{"compound": "dissociation of adsorbed CH3OH into adsorbed CH3O and H on Rh(211) with 1.7 preadsorbed Cp ligands per nm²", "system": "periodic surface cell of 1.78 square nanometres", "method": "RPBE//rev-vdW-DF2", "remark": "the search may have missed a lower arrangement of the layer", "activation barrier from the adsorbed reactant [eV]": 0.66, "reverse activation barrier from the separately adsorbed products [eV]": 1.24}
{"compound": "Ir(111): cyclo[C(CF3)CHC(CF3)OSiHO]* → cyclo[C(CF3)CHC(CF3)OSiO]* + H*", "method": "rev-vdW-DF2", "remark": "this method missed its lab check; the saddle is mainly another motion than the bond's breaking", "activation barrier from the adsorbed reactant [eV]": 0.76}
{"compound": "CHNHC* → CHNC* + H* on Co/Si-terminated CoSi2(110)", "method": "optB88-vdW//rev-vdW-DF2", "remark": "the same calculation in rev-vdW-DF2 missed its lab check", "activation barrier from the adsorbed reactant [eV]": 0.69}
{"compound": "conversion of adsorbed 1,3-cyclohexadiene into cyclo[CH2CHCHCHCHCH]* and H* on Ru(0001) precovered with 2.9 PF3/nm²", "system": "1.02 nm² cell, chd: 1,3-cyclohexadiene", "method": "optB88-vdW//rev-vdW-DF2", "remark": "the same calculation in rev-vdW-DF2 missed its lab check on clean surfaces' barriers", "activation barrier from the adsorbed reactant [eV]": 0.13, "energy of the transition state less that on the clean surface, both relative to the gas [eV]": 0.02}
{"compound": "reaction Cu(Me-amd)* → Cu* + Me-amd* on Al/Cu-terminated θ-CuAl2(101)", "system": "Me-amd: N,N'-dimethylacetamidinate", "method": "optB88-vdW//rev-vdW-DF2", "remark": "the same calculation in rev-vdW-DF2 missed its lab check", "activation barrier from the adsorbed reactant [eV]": 0.36, "energy of the transition state relative to the gas-phase reactant [eV]": -4.41}
{"compound": "dissociation of adsorbed N2O to adsorbed N2 and O on Mo(110) with 2.3 preadsorbed acetylacetonate ligands per nm²", "system": "1.75 nm² cell, acac: acetylacetonate", "method": "r2SCAN+rVV10//rev-vdW-DF2", "remark": "the same calculation in rev-vdW-DF2 missed its lab check on clean surfaces' barriers; the layer rearranges into a higher form than its reference, and a lower one may exist; an adsorbed state may be short-lived; it may split as it lands; the layer has a lower arrangement that the search missed", "activation barrier from the adsorbed reactant [eV]": 0.05}
{"compound": "the reaction Ni(CH3CH(CH3)NC(CH3)NC(CH3)CH3)* → Ni* + CH3CH(CH3)NC(CH3)NC(CH3)CH3* on Al-terminated NiAl(100)", "method": "rev-vdW-DF2", "remark": "this method missed its lab check; an earlier saddle may be higher", "activation barrier from the adsorbed reactant [eV]": 1.05}
{"compound": "the reaction Ti(N(CH3)2)2Cl2* → Ti(N(CH3)2)2Cl* + Cl* on Si-terminated C54-TiSi2(111) precovered with 13.9 H per nm²", "system": "1.36 nm² cell", "method": "r2SCAN+rVV10//rev-vdW-DF2", "remark": "the same calculation in rev-vdW-DF2 missed its lab check on clean surfaces' barriers; the surface itself rearranges; may include a further rebuilding of the surface", "activation barrier from the adsorbed reactant [eV]": 1.09}